Calculated properties

Q: What does HSE06 ΔSCF on r2SCAN geometries give for an O atom (neighbours Ga at 1.86 Å (which has 4 O), Zn at 2.00 Å (4 O), In at 2.17 Å (6 O), In at 2.57 Å (4 O); 3.58 Å from the defect) at an O vacancy holding one H (charge -1; as H on metal; the missing O was bonded to 1 In and 2 Zn; nearest metals Zn at 1.2 Å, In at 1.8 Å, Zn at 2.0 Å, Zn at 3.2 Å and Zn at 3.3 Å) in amorphous mixed oxide of indium, gallium and zinc in the atomic proportions 2:1:3 (remark: not checked against measurements; a learned potential made the glass; it may ionize in a larger cell; metals trap two of the electrons, and in HSE06 such forms are almost never as stable as charge +1; without the cell's charged background, about 0.2 eV higher per unit of positive charge)?
A: The O 1s binding energy relative to the average for oxygen in the defect-free film is -0.03 eV.

Q: What does PBEsol (partly with r2SCAN force constants) + T-matrix and Boltzmann transport give for a substitutional C impurity at the In site in zinc-blende InP (space group F-43m) (charge -1, C relaxed off the site, no free-carrier scattering, 1e20 defects/cm³) (remark: the same calculation in r2SCAN missed its lab check on dopants that give free carriers; the defect's scattering is probably a little low; rough, as its electronic state depends on the k-points; the force constants are rough)?
A: The 300 K lattice thermal conductivity with phonon MFPs boundary-limited to 20 nm is 2.84 W m-1 K-1, the 300 K lattice thermal conductivity with phonon MFPs boundary-limited to 100 nm is 5.10 W m-1 K-1 and the 300 K lattice thermal conductivity with phonon MFPs boundary-limited to 1000 nm is 9.03 W m-1 K-1.

Task: estimate the DD-PBE0 on HSE06 geometries result for a substitutional Tc impurity at the Mg site in B1 MgO (charge +1, spin 1, about D4h symmetry, nucleus: Mg with 6 O at 2.07 to 2.14 Å, 3.02 Å from the atom with the most spin, mean of 8 alike).
Answer: ²⁵Mg quadrupolar coupling constant CQ -1.39 MHz and ∫(ρ↑ − ρ↓) dV over the atom's Voronoi cell 0.001 electrons

Task: estimate the RPBE//r2SCAN+rVV10 result for the etch step (*N)2(*NH)SiCl + HF(g) + H2O(g) → (*N)2(*NH)SiF + HCl(g) + H2O(g) (HF replacing Cl, with H2O as the proton's relay) on β-Si3N4(0001) with 6.0 Cl and 6.0 NH per nm² (1.50 nm² cell) (remark: r2SCAN+rVV10 missed its lab check on barriers).
Answer: ΔE‡ relative to the adsorbed reactants 1.58 eV, E(TS) − E(separated reactants) 1.63 eV, reverse activation energy relative to the adsorbed products 2.40 eV and overall energy barrier (largest increase from any state to a subsequent one, including desorption) 1.63 eV

Q: What does HSE06 give for Al on Ga's site next to a vacancy of O in β-Ga2O3 (space group C2/m) (on the O site with 3 Ga neighbours at a mean 1.91 Å and the Ga site with 6 O neighbours at a mean 2.00 Å, net spin 0 μB at charge +2 and 1 μB at charge +1, in a metastable form at charge +2) (remark: one charge is never the lowest (negative U); the pair isn't bound at some charges; one vibration describes it poorly; the host also self-traps holes; from an extrapolated curve; such barriers missed their lab check, and real ones can be far lower)?
A: The Marcus barrier height for hole trapping at the defect with charge +1 is 0.13 eV.

Q: What does r2SCAN give for an O vacancy with added F near the interface of Al-doped HfO2/SiO2 on Si(001) (0.5 Å into the amorphous SiO2 from interface 2, the first interface of SiO2 with HfO2) (remark: one site in one model; one charge is only metastable; includes a wider rearrangement of the stack; the same calculation in HSE06 missed its lab check)?
A: The thermodynamic charge-state transition energy (+1/0) from the top of the silicon valence band is 1.90 eV.

Q: What does HISS give for an N-vacancy–2H complex near the interface of a Si2N2O overlayer on Si(001) (0.2 Å into the Si from interface 1) (remark: one site in one model; the defect moves or rebonds away from this site; the passivant doesn't stay bonded at the defect; not checked against measurements)?
A: The total detachment energy of 2 H to free atoms at unchanged charge state +1 is 5.20 eV, the binding energy relative to 2 atomic H (positive if bound), EF = 0 at the Si VBM is 5.20 eV and the Eb relative to 2 isolated H atoms (Eb > 0 if bound), EF at midgap of Si is 5.20 eV.

Q: What does r2SCAN give for an O vacancy with added NH near the interface of SiO2 on relaxed Si0.25Ge0.75(001) (0.0 Å into the amorphous SiO2 from interface 1) (remark: one site in one model; not checked against measurements)?
A: The EB vs. free NH radical, positive if bound, constant charge 0 is 5.28 eV, the ΔEb (positive if bound) relative to a free NH radical for EF = E_VBM(Si0.25Ge0.75) is 5.28 eV, the Eb relative to an isolated NH radical (positive if bound), EF at midgap of Si0.25Ge0.75 is 5.28 eV and the energy released on binding a free NH radical, EF at the CBM of Si0.25Ge0.75 is 5.28 eV.

Task: estimate the HSE06 ΔSCF on HSE06+D3(BJ) geometries result for an O atom (bonded to 3 Al at 1.81 to 1.92 Å; 2.6 Å from the defect's centre; 3.2 Å into the amorphous Al2O3 from the interface) at an O dangling bond (backed by two Al) with F in place of the O (charge 0; 2.0 Å into the amorphous Al2O3 from the interface) in a stack of amorphous Al2O3 film on a monolayer of MoS2 (remark: atoms' shifts narrowly missed their lab check; one small model of the interface).
Answer: O 1s BE shift (reference: mean peak position inside the amorphous Al2O3, defect absent) -0.88 eV

Task: estimate the B3LYP-D4/C-PCM result for the first intermediate in the aqueous cleavage of the Si-O bond of Si(CH3)F2-OSiH3 (a cluster model of a low-k organosilicate) by H3PO4 (3 further explicit waters, etchant at 1 mol/L, associative path; at this point: adduct).
Answer: Si(central)–O(leaving) bond length 1.670 angstrom

Q: What does r2SCAN give for an extra Ar atom in amorphous Ti37Al27C36 (in one cell, at the most stable site, with nearby atoms Al 2.72, Ti 2.78, Ti 2.90, C 2.94, Al 3.07, C 3.08, C 3.08, Ti 3.22, Ti 3.55 Å away, without zero-point energy) (remark: not checked against measurements; a site's energy may be too low, if the glass itself settled; a most stable site has a host atom moved to another place, and a lower one may have been missed; a learned potential made the glass)?
A: The solution energy at the most stable site per atom, from Ar gas is 3.74 eV.

Task: estimate the binary-encounter-Bethe (BEB) theory on G0W0 levels//ωB97X-D3(BJ) result for gaseous BMe(OH2) (name: aqua(methyl)boron) (remark: not checked against measurements).
Answer: electron-impact TICS at 70 eV 7.92 Å², electron-impact TICS at 100 eV 7.73 Å², electron-impact TICS at 200 eV 6.18 Å², electron-impact TICS at 500 eV 3.65 Å² and electron-impact TICS at 1000 eV 2.22 Å²

Task: estimate the ωB97M-V/C-PCM//B3LYP-D4 result for Si–Si hydrolysis of Si(SiH3)3-SiH3 (silicon cluster model, aqueous, NH3-assisted) (3 further explicit waters, etchant at 1 mol/L, associative path) (remark: this method missed its lab check; in ωB97M-V/SMD it lies below a neighboring minimum, so is no barrier from that side).
Answer: G_rel of the 3rd TS (H transfer, T = 25 °C, zero at separated reactants) 95.6 kJ mol⁻¹

Task: estimate the HSE06 ΔSCF on r2SCAN+rVV10 geometries result for a Hf atom (in C8H18HfO2; bonded to 2 O, and to 3 O of the surface) of the adsorbed product of the step O-H* + O-Hf(OtBu)3* → (O)2Hf(OtBu)2* + tBuOH (earlier: Hf(OtBu)4 binds at O-H and loses OtBu as tBuOH) on hydroxylated monoclinic HfO2(-111), with 2.3 terminal OH and 2.3 bridging OH per nm² (coverage 0.76 per nm²) (remark: its lab check passed, but had no case like this; its calibration, in a metal, may not carry over; the product may have lower forms; less sure for a transition metal in a compound).
Answer: Hf 4f7/2 binding energy (referenced to the vacuum level of the adsorbate-free surface, calibrated to one measured line) 21.00 eV

Task: estimate the ωB97M-V//r2SCAN+rVV10 result for the reaction Cd(Me2amd)2* → Cd vacancy + Cd(Me2amd)2(g) (Me2amd = N,N'-dimethylacetamidinate) at a top Cd atom (originally bonded to 7 F) on (111) surface of CdF2 (1.50 nm² cell) (remark: not checked against measurements; a state may be metastable).
Answer: energy to desorb the etch product 4.26 eV

Q: What does r2SCAN+rVV10 give for interstitial W inside the layer in free-standing monolayer WSi2N4 (remark: such values missed their lab check)?
A: The transition level ε(+2/+1) measured from the VBM is -0.57 eV, the transition level ε(+2/+1) measured down from the CBM is 2.81 eV, the absolute (+2/+1) transition level (vacuum level = 0) is -5.78 eV, the transition level ε(-1/-2) measured from the VBM is 2.71 eV, the transition level ε(-1/-2) measured down from the CBM is -0.47 eV and the absolute (-1/-2) transition level (vacuum level = 0) is -2.51 eV.

Q: What does RPBE//rev-vdW-DF2 give for H loss from SiHF* to give SiF* and H* on the Si-terminated (210) facet of HfSi (axis convention b < c < a) (remark: not checked against measurements)?
A: The surface reaction energy ΔE, each adsorbate in its own cell is 0.40 eV.

Task: estimate the RPBE ΔSCF on r2SCAN+rVV10 geometries result for a surface W atom (bonded to 10 W, and to 5 C of the adsorbate; 0.3 Å above the adsorbate-free surface's top heavy atom) beside the adsorbed product of the step C5H5* → C5H4* + H* (earlier: Cp is adsorbed alone) on pristine W(110) (coverage 0.88 per nm²) (remark: its lab check passed, but had no case like this; the product may have lower forms).
Answer: EB(W 4f7/2) (EF = 0, calibrated to one experimental line) 31.71 eV and W 4f7/2 chemical shift referenced to the substrate's own W 4f7/2 line 0.32 eV

Task: estimate the PBEsol result for the band of the O-H stretch of hydrogen-bonded OH bonded to Si (one mode per cell) at the reacting site after the step O-HfCl2(OH)* + H2O → O-HfCl(OH)2* + HCl (earlier: HfCl4 binds at O-H and loses Cl as HCl, then H2O replaces the grafted group's Cl with OH, releasing HCl) on low-cristobalite SiO2(101) (single-silanol coverage: 4.9 nm⁻²) (1.6 nm² cell) (remark: the product may have lower forms).
Answer: mean internuclear distance r of the bonds taking part in the stretch 1.003 angstrom

Task: estimate the r2SCAN result for an H atom (neighbours Zn at 1.73 Å (which has 3 O), In at 1.82 Å (3 O); nearest O at 2.58 and 2.64 Å) at an O vacancy with two H 4.3 Å away (charge 0; as two H on metals; the missing O was bonded to 4 In; the metals nearest to the vacant site are In at 2.2 Å, In at 2.7 Å, In at 2.7 Å, In at 2.9 Å and Zn at 3.0 Å) in a-In-Zn-O (cation ratio In:Zn = 1:2) (remark: such values missed their lab check, which had only other elements; a learned potential made the glass; includes a lasting rearrangement of the glass).
Answer: ²H NMR quadrupolar coupling parameter C_Q 0.052 MHz and quadrupolar asymmetry parameter ηQ 0.62

Q: What does r2SCAN ΔSCF give for a substitutional Ta impurity at the Hf site adjacent to a vacant O site in ordered Hf0.5Zr0.5O2 (space group Pc) (polar orthorhombic phase, Hf and Zr in alternate (001) planes, charge -1, on the O site with 2 Hf at 2.12 to 2.24 Å and 2 Zr at 2.15 to 2.26 Å, atom: Zr with 6 O at 2.06 to 2.27 Å, 2.1 Å from the defect) (remark: such values missed their lab check, which had only other elements)?
A: The Zr 3d XPS chemical shift relative to the defect-free host is -1.84 eV, the Zr 3d BE shift due to initial-state effects, relative to the perfect lattice is -0.97 eV and the final-state relaxation contribution to the Zr 3d BE shift from the perfect-lattice value is -0.87 eV.

Q: What does PBEsol on HSE06 geometries give for a substitutional Cu impurity at the Zn site adjacent to a vacant O site in wurtzite ZnO (charge 0, spin 1/2, about Cs symmetry, nucleus: Zn with 4 O at 1.96 to 2.00 Å, 3.19 Å from the atom with the most spin) (remark: this charge is never the stable one; not a gapped ground state in this method)?
A: The ⁶⁷Zn electric quadrupole coupling e²qQ/h is 3.31 MHz and the ∫(ρ↑ − ρ↓) dV over the atom's Voronoi cell is 0.005 electrons.

Q: What does spin-polarized r2SCAN+rVV10 on geometries relaxed without spin give for a shorted capacitor of polar (Pca21) Hf0.5Zr0.5O2 (001) between RuAl(110) electrodes (8 cation planes thick, ordered alloy, CsCl-type RuAl strained to fit the film, abrupt single-domain model, polarization counted from cubic fluorite, with 1 O removed for each outermost cation at its top interface, polarized away from the top interface) (remark: not checked against measurements; includes any change in the interface's reconstruction)?
A: The ΔE vs. stoichiometric interface (ref. O2, 0 K, no correction) is 3.92 eV per O removed.

Task: estimate the harmonic transition-state theory on optB88-vdW//rev-vdW-DF2 result for loss of SiH3 from adsorbed Si3H8, giving SiH3SiH2* and SiH3*, on Si-terminated TaSi2(10-12) already carrying 3.9 N(CH3)2 per nm² (1.53 nm² cell) (remark: the same calculation in rev-vdW-DF2 missed its lab check on clean surfaces' barriers; an adsorbed state may be short-lived; it may split as it lands; the surface itself rearranges; the layer rearranges into a higher form than its reference, and a lower one may exist; only an estimate, as no saddle converged).
Answer: decadic logarithm of the forward rate coefficient in s⁻¹ at 200 °C -5.2, decadic logarithm of the forward rate coefficient in s⁻¹ at 300 °C -2.7 and decadic logarithm of the forward rate coefficient in s⁻¹ at 400 °C -0.8

Q: What does r2SCAN on r2SCAN+rVV10 geometries give for a surface O atom (bonded to Ir, and to C and Ir of the adsorbate; 0.8 Å above the adsorbate-free surface's top heavy atom) beside intact adsorbed (1,3-cyclohexadiene)(methylcyclopentadienyl)iridium on Ir(111)-(2×2) with 0.25 ML of O in fcc sites (coverage 0.98 per nm²) (remark: partly dissociated, with a bond stretched by over 18%; a bond of the surface opens)?
A: The Bader effective charge of oxygen in the ground state is -0.97 e and the O Bader charge (core-hole state, incl. hole charge) is -0.67 e.

Q: What does LAK with a full core hole on r2SCAN geometries give for the mean spectrum of 8 random O atoms in a-Ga-Zn-O (cation ratio Ga:Zn = 2:1) (defect-free, quenched sample 5, 1 eV broadening, energy scale calibrated to ZnO's measured peak) (remark: not checked against measurements; a learned potential made the glass)?
A: The σ_peak (O K-edge absorption, 1st of 2 peaks) is 1.09 Mb and the oxygen K-edge photoabsorption cross section at peak 2 of 2 is 0.95 Mb.

Q: What does ωB97M-V/C-PCM//B3LYP-D4 give for the formation of Sc(OH)2(NH2)(H2O) and ScFCl2(H2O) from HF and Sc(OH)2(NHScCl2(H2O))(H2O) in aqueous solution (undissociated molecules at 1 mol/L in pure water, no explicit solvent) (remark: checked against only a few measurements)?
A: The Gibbs free energy of reaction at 25 °C is -93.3 kJ mol⁻¹.

Task: estimate the r2SCAN+rVV10 result for an S atom (in SH; bonded to H, and to 3 La of the surface) of reacted H2S (split into SH (on La) and H (on O)) on pristine (0001) facet of hexagonal-phase La2O3 (coverage 0.83 per nm²) (remark: other products may be lower).
Answer: bond length d(S-H) 1.35 angstrom, shortest adsorbate–surface S–La distance 3.09 angstrom, longest S–La bond length to the surface 3.16 angstrom and height h above the top non-H atom of the adsorbate-free slab 1.6 angstrom

Q: What does r2SCAN + one-dimensional multiphonon theory with HSE06 coupling give for Ge on Ga's site next to a vacancy of Ga in wurtzite GaN (space group P63mc) (net spin 1 μB at charge -1 and 0 μB at charge -2) (remark: from an extrapolated curve; other routes probably dominate; such values missed their lab check badly, and real capture can be far faster)?
A: The direct nonradiative multiphonon hole capture cross section at room temperature, initial charge state -2 is 1.9e-20 cm².

Task: estimate the PBEsol result for Al,V-codoped polar orthorhombic HfO2 (Pca2₁) with 9.38% Al and 9.38% V on the cation sites (stress-free, one quasi-random Hf26Al3V3O64 cell) (remark: not checked against measurements).
Answer: direction-averaged optical permittivity 5.41

Q: What does r2SCAN+rVV10 give for the band of the antisymmetric deformation of CH3 bonded to Si (6 modes per cell) at the reacting site after the step S-H* + SiMe3(NMe2) → S-SiMe3* + HNMe2 on zinc-blende ZnS(110) with 1 ML of H2S (one per surface Zn), one-third dissociated into SH and H (1.2 nm² cell) (remark: not checked against measurements; the product may have lower forms)?
A: The infrared intensity I⊥ (per cell, field perpendicular to the surface plane) is 7.7 km/mol.

Task: estimate the transition-state theory on r2SCAN+rVV10 result for the reaction Si-O + H2S → Si-SH + H-O of one molecule with one Si-O bond in non-crystalline HfSiO4 (at one 1.66 Å bond picked as typical, with the attacked Si bonded to 4 O, and the leaving O to 1 Si and 2 Hf at angles of 100° and 101° to the bond) (remark: not checked against measurements; a learned potential made the glass; the search is unsure in glasses with a metal; leaves out any barrier to the bond's final parting; a higher saddle may lie on the way; no tunnelling or back reaction).
Answer: base-10 logarithm of the unimolecular rate constant in s⁻¹ for reaction of the pre-reactive complex at 400 °C -1.9, base-10 logarithm of the per-bond reaction rate in s⁻¹ under equilibrium with the gas phase (p = 1 bar, T = 400 °C) -10.7, base-10 logarithm of the unimolecular rate constant in s⁻¹ for reaction of the pre-reactive complex at 900 °C 4.2 and base-10 logarithm of the per-bond reaction rate in s⁻¹ under equilibrium with the gas phase (p = 1 bar, T = 900 °C) -3.9